Simulation summary

At the Hartree-Fock level, a Sn-for-Ga substitution (site 2 of 8) in Ga$_8$Se$_5$S$_3$ (P3m1) (1 in 24) shows a maximum spin magnetic moment on a single atom of 0.193 Bohr magnetons.